DFT results

DFT-r2SCAN predicts that CsSeF6 [R-3m, #166] has a computed smallest valence-to-conduction band separation at the same k-point of 0.79 eV.
DFT-HSE06 gives CuYSrSe2S [Cmcm, #63] a computed smallest valence-to-conduction band separation at the same k-point of 2.32 eV and a computed SOC-corrected band gap of 1.94 eV.